Crystal	Case	Theory	Average Bader charge on the bonded O neighbours prior to recoil [e]
monoclinic HfO$_{2}$ ($\bar{1}$11) slab, initially bare and then modified by exchanging O for 2 F (0.8 per nm²)	recoil ejection of HfF from the surface, whole-group outward normal kick of HfF (shared ligands counted), surface bonds 6 Hf-O + 2 F-Hf, Hf depth 1.59 Å below the highest atom, 1.31 nm² cell at 0 K	r²SCAN	-1.31